We ran PET-MAD-S 1.6 (machine-learned potential) on Cu4 Pd1 Sr1 (space group P-6m2) and found that its shear modulus (VRH average) is 37.53 GPa, its Young's modulus E in the Hill approximation is 97.68 GPa, its elastic modulus C11 is 114.6 GPa, its elastic modulus C12 is 54.67 GPa, its elastic modulus C13 is 61.33 GPa and its elastic modulus C33 is 168.2 GPa.
When Ag2 Ba1 Se4 Si1 (space group I-42m) is calculated with PET-MAD-S 1.6 (machine-learned potential), the shear modulus (VRH average) is 14.98 GPa, the Young's modulus E in the Hill approximation is 40.29 GPa, the elastic modulus C11 is 70.27 GPa, the elastic modulus C12 is 48.25 GPa, the elastic modulus C13 is 32.26 GPa and the elastic modulus C33 is 45.26 GPa.